Simulation summary

DFT-r2SCAN predicts that a (111)-oriented surface of Ca$_{2}$SnO$_{4}$ (dicalcium stannate) [Pbam, No. 55] (remark: on (111), with the saddle 0.01 eV below the gas) has a barrier to splitting gaseous H2 in r2SCAN of 0 eV.

DFT-r2SCAN gives the (011) surface of Fe4AsP3 [Pm] (remark: on the AsP side of (011), next to Fe) a barrier to splitting gaseous H2 in r2SCAN of 0.18 eV, a barrier to splitting adsorbed H2 in r2SCAN of 0.34 eV and a transition-state energy for splitting H2 in r2SCAN of 0.18 eV.